## Ga₂SiSe in I4̄2d
HISS results
theoretical band gap: 2.07 eV

## InGa₃AsSb₃ in Pm
r2SCAN meta-GGA results
theoretical band gap: 0.00 eV